compound & space group & theory & result \\
\hline
Cs$_3$Pu$_2$Cl$_9$ & No. 167 & r²SCAN+U & heat of formation -2.4 eV atom⁻¹ \\
LiPt$_2$CdH & No. 123 & DFT-r2SCAN & real relative permittivity (n² − k²) at 633 nm -0.15; dielectric loss factor ε″ at 633 nm wavelength 14 \\
CaZnIn$_5$ & No. 123 & DFT-r2SCAN & shortest Zn–In bond length 2.86 Å; distance between nearest indium atoms 3.09 Å; shortest Ca–In bond length 3.28 Å \\
ordered Zr$_{0.5}$Ti$_{0.5}$S$_2$ & No. 12 & r²SCAN+rVV10 & first-order pressure coefficient of the electronic gap -142 meV/GPa; calculated band gap volume deformation potential 4.42 eV; bulk modulus under hydrostatic loading 31.1 GPa \\
La$_4$SiAs$_2$Se & No. 10 & r²SCAN+rVV10 & reflectance (λ = 450 nm) 32 %; reflectance (λ = 550 nm) 29 %; reflectance (λ = 633 nm) 32 %; reflectance (λ = 650 nm) 32 % \\
C$_{14}$H$_6$CaCuN$_2$O$_8$ & No. 14 & r²SCAN+rVV10 & absolute difference between majority- and minority-spin VBM energies 0.57 eV; onset of opposite-spin states above the bottom of the conduction band 0.29 eV \\
Ca$_3$Pd$_2$Zn & No. 62 & DFT-r2SCAN & ρλ figure of merit along the worst transport axis 33.1 ×10⁻¹⁶ Ω m² \\
Y$_5$Pd$_2$Sb & No. 140 & DFT-r2SCAN & electron occupation of the 4d subshell per yttrium atom 2.0; DOS-weighted average of E − E$_F$ over occupied Y 4d states -1.85 eV; electron occupation of the 4d subshell per palladium atom 9.2; DOS-weighted average of E − E$_F$ over occupied Pd 4d states -3.58 eV; electron occupation of the 5s subshell per antimony atom 1.5; DOS-weighted average of E − E$_F$ over occupied Sb 5s states -9.91 eV \\
CdMn2(P2O7)2 & P-1 & r²SCAN+U & shortest P–O bond length 1.49 Å; shortest Mn–O bond length 1.87 Å; shortest Cd–O bond length 2.29 Å \\
Zr$_2$CuAl$_5$ & No. 55 & DFT-r2SCAN & plasma energy 4.82 eV; rms band velocity at the Fermi level 7.80 ×10⁵ m/s; ρ$_0$ × λ 17.2 ×10⁻¹⁶ Ω m²; minimum plasma frequency 4.78 eV; maximum plasma energy ħω_p 4.86 eV; resistivity–mean free path product along the best axis 15.9 ×10⁻¹⁶ Ω m² \\
FePd$_2$F$_8$ & No. 12 & DFT-HSE06 & calculated band gap E$_g$ 0.0 eV \\
Li$_2$Ti$_2$Pt$_2$GaAl & No. 115 & r²SCAN shifted to the HSE06 gap & static refractive index n(0) 4.11; electronic dielectric constant 16.9; real part of the complex refractive index at 589 nm 6.42; Δn (long-wavelength limit) 0.002; birefringence Δn at 589 nm 0.041; photon energy at which the direct absorption coefficient reaches 1 μm⁻¹ 2.08 eV \\
SrBi2O4 & I41 & DFT-r2SCAN & DOS effective mass m$_d$* of the conduction band 3.2 m₀; N$_c$ at room temperature 1.4e+20 cm^-3; gap to the next-higher conduction band 0.46 eV; effective mass (holes) 2.6 m₀; density of states effective mass of holes 7.9 m₀; effective density of states at the valence band edge at room temperature 5.5e+20 cm^-3 \\
Ti$_3$VAl$_2$C$_2$ & No. 156 & DFT-r2SCAN & average volume of titanium atoms by Bader partitioning 9.9 Å^3; average volume of vanadium atoms by Bader partitioning 10.8 Å^3; average volume of aluminum atoms by Bader partitioning 20.7 Å^3; average volume of carbon atoms by Bader partitioning 12.2 Å^3 \\
Ba$_2$NiCuAs$_2$ & No. 187 & DFT-r2SCAN & imaginary part of the dielectric constant due to interband transitions at 3 eV 5.5; imaginary part of the dielectric constant due to interband transitions at 5 eV 5.7 \\
RbHTe & No. 38 & r²SCAN+rVV10 & mean atomic volume 31 Å^3/atom \\
Ba$_4$YPu$_3$O$_{12}$ & No. 2 & r²SCAN+U & magnetization M 0.1 μB per atom \\
Fe6Ge2N & P4/mmm & DFT-r2SCAN & average volume of iron atoms by Bader partitioning 10.8 Å^3; average volume of germanium atoms by Bader partitioning 16.1 Å^3; average volume of nitrogen atoms by Bader partitioning 8.7 Å^3 \\
baddeleyite-type lutetium oxyfluoride & - & DFT-r2SCAN & effective mass of electrons 0.48 m₀ \\
Ca$_3$Te$_2$Se & No. 71 & r²SCAN+rVV10 & effective mass of electrons 0.38 m₀ \\
Gd2O2Se & P-3m1 & DFT-r2SCAN & mean net atomic charge of Gd from Bader analysis 2.05 e; mean net atomic charge of O from Bader analysis -1.39 e; mean net atomic charge of Se from Bader analysis -1.32 e \\
CuNi$_6$S$_8$ & No. 148 & DFT-r2SCAN & average volume of copper atoms by Bader partitioning 15.5 Å^3; average volume of nickel atoms by Bader partitioning 10.0 Å^3; average volume of sulfur atoms by Bader partitioning 20.2 Å^3 \\
Dy$_2$CdGe$_2$ & No. 127 & DFT-r2SCAN & real relative permittivity (n² − k²) at 633 nm 13; dielectric loss factor ε″ at 633 nm wavelength 18 \\
orthorhombic CuGeO3 & Pmma & r²SCAN+rVV10 & E(VB) − E(VB−1) in the spin channel of the valence-band maximum 0.00 eV \\